DFT results

formula; space group; functional; result
Tl3Cr2Cl7; I4/mmm; r2SCAN+U+rVV10; "mean Bader basin volume V_Bader of Tl 30.8 Å3; mean Bader basin volume V_Bader of Cr 10.7 Å3; mean Bader basin volume V_Bader of Cl 27.4 Å3"
PbCu2(SeO3)3; P-1; r2SCAN+U; "mean Bader basin volume V_Bader of Pb 22.5 Å3; mean Bader basin volume V_Bader of Cu 10.4 Å3; mean Bader basin volume V_Bader of Se 15.1 Å3; mean Bader basin volume V_Bader of O 14.0 Å3"
MgGa2Br8; C2/c; r2SCAN+rVV10; "mean Bader basin volume V_Bader of Mg 6.0 Å3; mean Bader basin volume V_Bader of Ga 12.6 Å3; mean Bader basin volume V_Bader of Br 37.5 Å3"
Zr2Ru5InB2; P4/mbm; r²SCAN; "mean Bader basin volume V_Bader of Zr 12.7 Å3; mean Bader basin volume V_Bader of Ru 16.7 Å3; mean Bader basin volume V_Bader of In 15.3 Å3; mean Bader basin volume V_Bader of B 7.8 Å3"
Ba6Mn5O15; R32; r2SCAN+U; "mean Bader basin volume V_Bader of Ba 23.0 Å3; mean Bader basin volume V_Bader of Mn 7.7 Å3; mean Bader basin volume V_Bader of O 13.4 Å3"
Li4AuTl3; P4/mmm; r²SCAN; "mean Bader basin volume V_Bader of Li 3.7 Å3; mean Bader basin volume V_Bader of Au 31.2 Å3; mean Bader basin volume V_Bader of Tl 35.3 Å3"
CsYCdS3; Cmcm; r2SCAN+rVV10; "mean Bader basin volume V_Bader of Cs 37.2 Å3; mean Bader basin volume V_Bader of Y 14.6 Å3; mean Bader basin volume V_Bader of Cd 18.6 Å3; mean Bader basin volume V_Bader of S 32.9 Å3"
HfZrTiNi3PdAs4; Pm; r²SCAN; "mean Bader basin volume V_Bader of Hf 13.3 Å3; mean Bader basin volume V_Bader of Zr 13.4 Å3; mean Bader basin volume V_Bader of Ti 10.4 Å3; mean Bader basin volume V_Bader of Ni 12.8 Å3; mean Bader basin volume V_Bader of Pd 18.6 Å3; mean Bader basin volume V_Bader of As 20.5 Å3"